compound & symmetry & case & method & mean density of states in a window of roughly ±0.2 eV centred on E$_F$ [states/eV per atom] \\
\hline
Rb$_2$WF$_4$Cl$_2$ & C2/m, #12 & (010) surface plane, 6.2 Å thick film & DFT-PBEsol & 1.195 \\
BaSbAs & P3m1, #156 & (11$\bar{2}$0) surface plane, 12.0 Å thick film & DFT (LDA) & 0.370 \\